{"formula": "PtNiGeSi", "sg": "Pm", "xc": "GGA-PBEsol", "volume [Å³/atom]": 13.9}
{"formula": "CoNi4Si10", "sg": "Immm", "case": "-3% biaxial strain in the (100) plane", "xc": "GGA-PBEsol", "lattice constant a [Å]": 3.901, "lattice constant b [Å]": 5.180, "lattice constant c [Å]": 18.43, "density [g/cm³]": 5.125, "mean distance to the nearest neighbour [Å]": 2.261, "shortest distance from Ni to its first shell of neighbours [Å]": 2.260}
{"formula": "Sr₂SnTiO₆", "sg": "P4/mmm", "case": "P4/mmm before relaxation", "xc": "GW (G₀W₀@PBE)", "theoretical smallest direct gap [eV]": 4.064}
{"formula": "cubic GaN", "case": "ε_biax = +1.2% in the (001) plane", "xc": "GW (G₀W₀@PBE)", "theoretical smallest direct gap [eV]": 2.762, "observed": "unstrained GaN (zincblende, F-43m): band gap 3.23 eV (direct, modulated photoreflectance)"}